Q: What does r²SCAN give for SrPt2Al2 (space group I4/mmm)?
A: The cell volume per atom is 20.3 Å3/atom.

Q: What does HSE give for CoSc3O6 (space group R3)?
A: The calculated E_g is 4.42 eV.

Q: What does r2SCAN+rVV10 give for intermetallic ZrRhGa (space group P-62m)?
A: The cell volume per atom is 16.7 Å3/atom.

Task: estimate the HSE result for Ba2GeI6 (space group P-3).
Answer: calculated smallest direct gap 3.39 eV

Task: estimate the GGA-PBE result for the thallium mercury tantalum sulfide TlHgTaS₄ (space group I-4).
Answer: ΔE_f -0.55 eV per atom

Q: What does an optimally tuned hybrid with spin-orbit coupling give for KAcS2 (space group R-3m)?
A: The calculated E_g is 4.60 eV.

Task: estimate the DD-RSH-CAM with spin-orbit coupling result for Bi2I5Cl (space group Cm).
Answer: calculated E_g 1.98 eV

Q: What does r2SCAN+rVV10 give for Tl2Cu2TiTe4 (space group C2/m)?
A: The ΔE_f is -0.42 eV per atom.

Task: estimate the r2SCAN+D4 result for BiAuS2 (space group R-3m).
Answer: crystal density 6.93 g/cm³

Q: What does HSE give for Na2NiP2 (space group Cmcm)?
A: The calculated E_g is 0.98 eV.

Q: What does rev-vdW-DF2 give for SnICl (space group Pnma)?
A: The net spin moment is 0.00 μB per atom.

Task: estimate the r²SCAN result for CaMg2N2 (space group P-3m1) (remark: without LO-TO splitting).
Answer: highest Γ-point phonon frequency 517 cm-1